Calculated properties

Q: What does rSCAN give for cubic KF (space group Fm-3m)?
A: The mean electron effective mass is 0.54 electron masses.

Q: What does DFT (PBEsol) give for rhombohedral CsMnCl<sub>3</sub> (space group R-3m) (+1.5% [1-100] uniaxial strain) (remark: not the ground state)?
A: The largest spin moment on one atom is 4.423 μB, the energy relative to the unstrained cell is 0.473 meV/atom and the uniaxial stress, positive in tension is 0.442 GPa.